DFT results

formula, space group, case, functional, lowest of the three local vibrational mode energies of H (host atoms fixed) [meV], second-lowest of the three local vibrational mode energies of H (host atoms fixed) [meV], ħω_max of the three H modes (fixed host) [meV]
tantalum nitride (TaN), "P6̄2m, #189", "one H atom captured by the N monovacancy, H coordination: 5 Ta + 2 N", r²SCAN, 67, 132, 163